1. orthorhombic Fe3 Ga2 Re3 in Pmmm: optPBE-vdW net magnetic moment μ 0.80 μB/atom
2. wolframite-type FeMoO4 in P2/c, (001) surface, 4.9 Å film: PBEsol net magnetic moment μ 0.67 μB/atom
3. trigonal Co5 Pd3 in P3m1, (11-20) surface, 6.5 Å film: BEEF-vdW net magnetic moment μ 1.25 μB/atom
4. TaMnPt2 in I4/mmm, (100) surface, 3.9 Å film: PBEsol net magnetic moment μ 1.03 μB/atom
5. monoclinic Cr2 F8 Mn1 Zn1 in C2/m: HSE06 (remark: not the ground state) net magnetic moment μ 1.08 μB/atom
6. Co1 Mo4 Ta5, (110) surface slab, about 9 Å thick, with Ru for the outermost Co: BEEF-vdW net magnetic moment μ 0.06 μB/atom
7. tetragonal Ga2 Mn5 Zn1 in I4/mmm, (100) surface, 5.6 Å film: HSE12 net magnetic moment μ 2.40 μB/atom
8. tetragonal Mn4 Nb5 Ru1 in P4/mmm, (110) surface, 4.3 Å film: HISS net magnetic moment μ 0.67 μB/atom